First-principles data

Compound, Space group, Case, Functional, Remark, Result
As5Te7I, "Cm, no. 8", free holes, r2SCAN + SOC, "The undoped crystal's own electrons and holes change the coefficient by 10 μV/K or more up to 10¹⁹ per cm³ at 600 K and up to 10²⁰ at 900 K, and the second set's often at heavier doping and lower temperature too. Those values, of which some even have their sign reversed, hang on the gap, and on giving electrons and holes the same relaxation time. r2SCAN usually makes a gap too narrow. HSE06 gives these bands a gap of 0.57 eV", 300 K Seebeck coefficient when doped to 1e+18 carriers per cubic centimeter 542 μV/K; 300 K Seebeck coefficient when doped to 1e+19 carriers per cubic centimeter 350 μV/K; 300 K Seebeck coefficient when doped to 1e+20 carriers per cubic centimeter 173 μV/K; 300 K Seebeck coefficient when doped to 1e+21 carriers per cubic centimeter 27 μV/K
BaBe(PO4)F, Cc, at 600 K, r2SCAN meta-GGA, -, phonon thermal conductivity 1.3 W/m·K; lattice contribution to thermal conductivity in the isotopically pure limit 1.3 W/m·K; phonon thermal conductivity for a grain size of 100 nm 1.2 W/m·K; lattice component of thermal diffusivity 0.46 mm²/s; volumetric heat capacity at constant volume 2.88 MJ/(m³ K); heat-capacity-weighted anharmonic linewidth-to-frequency ratio in percent 4.5
suredaite (PbSnS3), -, at 300 K, r2SCAN+rVV10, -, a-axis lattice thermal conductivity of a single 100 nm grain 0.68 W/m·K; κL along b in a single 100 nm grain 2.5 W/m·K; κL ∥ c (within one 100 nm grain) 0.70 W/m·K
Na2Ho2B2TeO10, "P2_1/c, no. 14", at 300 K, r2SCAN meta-GGA, -, phonon thermal conductivity 3.4 W/m·K; lattice contribution to thermal conductivity in the isotopically pure limit 3.4 W/m·K; phonon thermal conductivity for a grain size of 100 nm 2.4 W/m·K; lattice component of thermal diffusivity 1.4 mm²/s; volumetric heat capacity at constant volume 2.44 MJ/(m³ K); heat-capacity-weighted anharmonic linewidth-to-frequency ratio in percent 2.4
Ta2VO6, "P-31m, no. 162", -, r2SCAN+U, has imaginary modes; without LO-TO splitting, ω_max(Γ) 735 cm-1
MgSe2, "Pnnm, no. 58", at 300 K, r2SCAN meta-GGA, -, phonon thermal conductivity along the a axis 6.3 W/m·K; κ_lat (b axis) 5.2 W/m·K; phonon thermal conductivity parallel to c 8.7 W/m·K
BaCa3Te4, "P6_3/mmc, no. 194", -, r2SCAN and r2SCAN+rVV10, -, ion-clamped dielectric constant 5.86; ionic permittivity 5.26; refraction index 2.42; optical anisotropy Δn 0.065; below-bandgap Fresnel reflectance 0.173; electronic polarizability 40.7 Å³ per formula unit
AlGeP, P3m1, -, r2SCAN meta-GGA, -, NLO coefficient d_powder 18.6 pm/V; maximum SHG coefficient d for parallel pump and harmonic polarizations 43.8 pm/V; Miller coefficient 0.027 pm/V